DFT results

[r2SCAN] InGaZnO₄ quenched into the amorphous state at 270 K ps⁻¹, In atom (bonded to 5 O and 1 H; to 6 O without the defect; 2.08 Å from the defect) at an O vacancy holding two H (charge 0; as two H on metals; the missing O was bonded to 2 In and 2 Zn; nearest metals Zn at 1.8 Å, Zn at 2.0 Å, In at 2.2 Å, Ga at 3.4 Å and Ga at 3.5 Å) (remark: not checked against measurements; a learned potential made the glass; includes a lasting rearrangement of the glass; with the core hole its sign may differ): initial-state ΔBE(In 1s) vs. the In mean in the defect-free film = -0.37 eV, initial-state chemical shift of the In 1s XPS binding energy from the same atom's defect-free value = -0.12 eV
[LAK on r2SCAN geometries] amorphous ternary oxide containing indium and zinc in a mole ratio of 1 to 1, In atom (bonded to 5 O; to 4 O without the defect; 2.88 Å from the defect) at interstitial H (charge -1; as a hydroxyl; nearest metals In at 2.6 Å, Zn at 2.6 Å, In at 2.6 Å, Zn at 2.7 Å and In at 2.9 Å) (remark: such values missed their lab check, which had only other elements; a learned potential made the glass; it may ionize in a larger cell; metals trap two of the electrons, and in HSE06 such forms are almost never as stable as charge +1): indium-115 quadrupolar coupling C_Q = 269 MHz
[HSE06 on r2SCAN geometries] amorphous ternary oxide containing indium and zinc in a mole ratio of 1 to 3, Zn atom (bonded to 4 O; 3.34 Å from the defect) at an O vacancy (charge +2; the missing O was bonded to 1 In and 3 Zn; nearest metals Zn at 2.0 Å, Zn at 2.3 Å, In at 2.6 Å, Zn at 2.7 Å and Zn at 3.3 Å) (remark: such values missed their lab check; a learned potential made the glass; the sign means little, as η is near 1): ⁶⁷Zn quadrupole coupling C_Q (eQV_zz/h) = -25.8 MHz
[r2SCAN] P21/c HfO₂ with 75% Zr on the cation sublattice in a layered arrangement that sequentially fills neighboring cation planes normal to the polar-phase a axis, unstrained Zr₂₄Hf₈O₆₄ supercell (remark: not checked against measurements): E − E_Pca2_1 = -53.0 meV per formula unit